r2SCAN gives NaAgHgGeSSe₃ [P1, No. 1] (remark: without LO-TO splitting) a highest-frequency Γ mode without LO–TO splitting of 364 cm-1.
r2SCAN gives WC-type ZrSe a cell volume per atom of 20.1 Å^3/atom.
r2SCAN+D4 gives BF₂ [P2₁/c, No. 14] (at 1 GPa) a calculated bandgap of 5.57 eV.
r2SCAN0 predicts that MgZnPbSnS4 [P2/m] has a calculated minimum vertical band gap of 1.479 eV.
PET-OMAD-S (machine-learned potential) gives TiNbRu₂ [P4/mmm, No. 123] (remark: without LO-TO splitting) a highest-frequency Γ mode without LO–TO splitting of 253 cm-1.
HSE06 predicts that ordered Ga₀.₅Al₀.₅P₀.₇₅Sb₀.₂₅ [C2, No. 5] (at 6 GPa) has a calculated minimum vertical band gap of 1.688 eV.
PBEsol+U gives Mn2YBiO6 [R3] a max. atomic spin moment m_s of 4.146 Bohr magnetons.
As measured, AgAlSe2 (I-42d) has a = 5.968, c = 10.77 Å (chalcopyrite, 298 K) and a density of 5.07 g/cm³ (chalcopyrite, X-ray). r2SCAN gives chalcopyrite AgAlSe₂ [I-42d, No. 122] a lattice constant a of 6.003 angstrom, a lattice parameter c of 10.93 angstrom, a calculated density of 4.938 g cm⁻³, an average nearest-neighbor distance ⟨d_NN⟩ of 2.464 angstrom, a shortest center-to-vertex distance in the Se coordination polyhedron of 2.397 angstrom and a longest Se–neighbour distance in the first coordination sphere of 2.664 angstrom.
Hartree-Fock predicts that ordered Rb₀.₅K₂.₅P [P3m1, No. 156] (-1.5% biaxial strain in the (0001) plane) has a cell volume per atom of 38.8 Å^3/atom.
PET-OMat-S+D3(BJ) (machine-learned potential) gives MgYNS [P4/mmm, No. 123] a B_0 of 109 GPa.
PBEsol gives Nb₂IrCo₃ [R-3m, No. 166] a B_0 of 274 GPa.
r2SCAN+D3(BJ)-ATM predicts that In5P2As2Sb [Cm] (+0.8% uniaxial strain along [100]) has a cell volume per atom of 28.3 Å^3/atom.
HSE06 gives HfZr3Ir4As4 [P-43m] an electron band mass of 0.14 m_e.
r2SCAN predicts that AgTlSe₂ [R-3m, No. 166] (+2.4% biaxial strain in the (11-20) plane) has a frequency of the lowest Γ-point optical mode (negative values denote imaginary frequencies) of 29.70 cm-1.
r2SCAN predicts that ordered Cd₂Si₀.₅Ge₀.₅O₄ [F-43m, No. 216] (on the lattice of Zn4SiGeO8) has a frequency of the lowest Γ-point optical mode (negative values denote imaginary frequencies) of -36.36 cm-1, an average electronic part of the relative permittivity of 3.851, a n_avg (long-wavelength limit, mean over directions) of 1.962 and a linear birefringence (e-ray index minus o-ray index) of 0.000.
optB86b-vdW gives CaWO4 [I41/a] (+1.12% shear strain between [110] and [001]) a calculated minimum vertical band gap of 4.274 eV.